Computed values

[r2SCAN] MnCu4 [I4/m]: energy of formation = -0.04 eV/atom
[r2SCAN] PdCaGeO5 [C2/c]: gap slope with pressure = 7.5 meV/GPa, calculated gap slope with log volume = -0.85 eV, calculated least direct gap slope with log volume = -1.57 eV, hydrostatic bulk modulus = 114 GPa